At the HSE06 ΔSCF on r²SCAN+rVV10 geometries level, an O atom (bonded to C, and to 2 La of the surface) of intact adsorbed acetic acid on (0001) face of hexagonal-phase La2O3 after hydroxylation, with OH at an areal density of 10.0 nm⁻² (coverage 0.83 × 10¹⁴ cm⁻²) (remark: not checked against measurements; one of several forms of this termination; the surface is metastable, as it has a lower form; at best metastable, as a reacted form is lower; a bond of the surface opens; a little less sure, as it converged slowly) shows a core-level O 1s binding-energy shift (relative to O bonded to C in gaseous AcOH) of -3.98 eV.

At the harmonic transition-state theory on r²SCAN+rVV10//rev-vdW-DF2 level, the elementary step Co(CH2CHCH2)(CO)3* ⟶ Co(CO)3* + CH2CHCH2* on CoSi2(111) (Si termination) precovered with 2.7 N(CH3)2/nm² (slab cell with a surface area of 1.49 nm²) (remark: the same calculation in rev-vdW-DF2 missed its lab check on clean surfaces' barriers; the path may rise further; a lower path may have been missed; only an estimate, as no saddle converged; may be too fast, as any rise to the separated fragments isn't counted) shows a log10 of the forward rate constant in s⁻¹ (200 °C) of 2.7, a log10 of the forward rate constant in s⁻¹ (300 °C) of 4.5, a log10 of the forward rate constant in s⁻¹ (400 °C) of 5.7 and a log10 of the reaction probability per collision from the gas (300 °C, if the layer doesn't block it) of -6.0.